Computed values

rev-vdW-DF2 gives the reaction H2* → 2 H* on Mo(110) precovered with 2.3 PhEt per nm² (1.75 nm² cell, PhEt: ethylbenzene) (remark: this method missed its lab check on clean surfaces' barriers) an E_a of the reverse step, with the products adsorbed apart as the reference of 1.03 eV and a transition-state energy referenced to the vapor-phase reactant of -0.33 eV. scalar-relativistic LDA gives an isolated neutral Ru–Au atom pair (pair energy minus the sum of the isolated-atom energies, lowest state found) (remark: not checked against measurements) an E_int at R = 0.4 Å of 7836.3 eV, an E_int at R = 0.45 Å of 5444.0 eV, an E_int at R = 0.5 Å of 3876.9 eV, an E_int at R = 0.6 Å of 2119.0 eV, an E_int at R = 0.7 Å of 1221.2 eV and an E_int at R = 0.8 Å of 713.3 eV. rev-vdW-DF2//r²SCAN+rVV10 predicts that the reaction O-H* + HfCpCl3 → O-Hf(C5H5)Cl2* + HCl (HfCpCl3 = trichloro(cyclopentadienyl)hafnium) on a-Al2O3 with an OH site density of 7.2 sites/nm² (1.11 nm² of surface per supercell) (remark: r2SCAN+rVV10 missed its lab check on barriers; a higher saddle may lie on the way; a lower path may exist; one patch of a glass that a learned potential made; other bonds change too; the slab has a lower form) has an energy of the transition state with respect to the separated reactants of -0.74 eV. DFT-r2SCAN predicts that zinc-blende SiC (3C, F-43m) containing 7.6×10²⁰ N atoms/cm³ in place of 1.56% of the Si atoms (periodic doping, neutral charge state, lattice vectors held at pristine r2SCAN values, 3m symmetry at the dopant, SOC off) (remark: not checked against measurements) has a N-projected weight of the conduction-band edge of 1.4 % and a CB edge exchange splitting (minority spin minus majority spin) of -0.023 eV. r²SCAN+rVV10 gives a free-standing (111) film of 5 cation layers cut from polar orthorhombic (Pca21) ZrO2 (polar axis c, 1×2 cell, with 1 × (F⁻ added on the positive face and O replaced by F on the negative face) per 92 Å² cell) (remark: not checked against measurements) a mean bond length of F bound to 1 cation (at the polarization's positive face) of 1.93 Å, a mean Bader charge of F bound to 1 cation (at the polarization's positive face) of -0.72 e, a mean cation–O bond length for 2-coordinate O on the positively polarized surface of 2.02 Å, an average Bader charge on O atoms bonded to 2 cations at the positively polarized surface of -1.28 e, a mean cation–O bond length for 3-coordinate O on the positively polarized surface of 2.17 Å and an average Bader charge on O atoms bonded to 3 cations at the positively polarized surface of -1.34 e. DFT (LDA) gives polar orthorhombic (Pca21) Hf0.5Zr0.5O2 ((011) film at +3% biaxial strain, one quasi-random Hf16Zr16O64 cell) (remark: not checked against measurements) a mean static dielectric constant at fixed strain of 26.2, a static dielectric constant normal to the film at fixed strain of 26.5, a mean electronic dielectric constant of 5.32, a static dielectric constant along the long a axis at fixed strain of 22.6, an ε_22^S (static) of 28.0 and a polar-axis (c) static dielectric constant, strain-clamped of 28.1. DFT (LDA) predicts that a parallel bilayer of BN in Ab Ab stacking (at -2% biaxial strain, sites lettered from the bottom, anions in capitals) (remark: not checked against measurements) has an energy relative to Ab Bc stacking of 24.42 meV per unit cell and an interlayer distance between facing atomic planes of 3.559 Å. transition-state theory on rev-vdW-DF2//r²SCAN+rVV10 predicts that the reaction SiMe3(NMe2) → SiMe3* + NMe2* (SiMe3(NMe2) = (dimethylamino)trimethylsilane) on bare TiN(100) (1.16 nm² cell, gas at 10 Pa) (remark: this method missed its lab check on sticking probabilities; with estimated vibrations) has a common logarithm of the forward reaction rate coefficient (per second, from the adsorbed state) at 250 °C of 1.3. r²SCAN+rVV10 predicts that the reaction SiHCl3(g) → SiCl3* + H* (dissociative adsorption; SiCl3 goes to the Si atom and H to the Ge atom) at the two atoms of one dimer (bare Si and bare Ge) on otherwise H-covered Si(001)-2×1 (2.36 nm² cell) has a Si-Si internuclear distance across the new bond in the optimized product structure of 2.34 Å and a product-state bond length of the newly formed H–Ge bond of 1.53 Å. DFT-r2SCAN gives oxygen vacancy near the a-SiO2/a-InGaZnO4 interface (0.8 Å from interface 1 in a-InGaZnO4, coordinated by 1 Ga, 1 In and 1 Si, E_F at the a-InGaZnO4 VBM, chemical potential referenced to O2 molecules) (remark: one site in one model; not checked against measurements) a defect formation energy in charge state +1 of 3.38 eV and a defect formation energy in charge state 0 of 5.13 eV. transition-state theory on r²SCAN+rVV10 with PBEsol's prefactor predicts that an isolated Ru adatom on Rh(111) under 3% biaxial tensile strain (remark: not checked against measurements; functionals disagree on its spin; the slab's magnetism may be an artefact) has a Γ_hop per path in the easiest direction at 25 °C of 1.2e+09 s⁻¹, a Γ_hop per path in the easiest direction at 100 °C of 6.5e+09 s⁻¹, a Γ_hop per path in the easiest direction at 250 °C of 4.3e+10 s⁻¹ and a Γ_hop per path in the easiest direction at 400 °C of 1.2e+11 s⁻¹. r²SCAN with semicore states gives an O atom (bonded to 3 In and 1 Ga at 1.85 to 2.35 Å) in amorphous In-Ga-O with In:Ga = 3:1 (quenched sample no. 1, free of defects) (remark: such values missed their lab check; a learned potential made the glass) a C_Q (e²qQ/h) of ¹⁷O of -3.24 MHz. ωB97M-V//ωB97X-D3(BJ) predicts that the gas-phase dissociative electron attachment e⁻ + MoO2(OMe) → MoO(OMe) + O⁻ (remark: not checked against measurements) has a 0 K thermochemical threshold energy of 4.70 eV. DFT-r2SCAN gives interstitial O in ScAl7N8 (Cm) (an ordered alloy) (remark: the spin is unsure; a lower state may be missing) an unpaired electron count at charge +2 of 2, an unpaired electron count at charge +1 of 1, an unpaired electron count at charge 0 of 0.0, an unpaired electron count at charge -2 of 0.0, an on-site magnetic moment of O in the +2 charge state, integrated over the PAW sphere of 0.28 Bohr magnetons and an on-site magnetic moment of O in the +1 charge state, integrated over the PAW sphere of 0.09 Bohr magnetons. rev-vdW-DF2 predicts that CCN* → CN* + C* on Ir(111) (remark: this method missed its lab check) has an activation energy (E_a) relative to the adsorbed reactant state of 1.22 eV. harmonic transition-state theory on r²SCAN+rVV10//rev-vdW-DF2 gives the decomposition of chemisorbed or physisorbed NH3 to surface-bound NH2 and H on Co/Si-terminated CoSi(100) (remark: the same calculation in rev-vdW-DF2 missed its lab check on barriers; the energy of spin polarization is rev-vdW-DF2's; the slab's lower magnetic state isn't used) a common logarithm of the rate constant of the back reaction in s⁻¹ per site, at 300 °C and unit coverages of 3.0.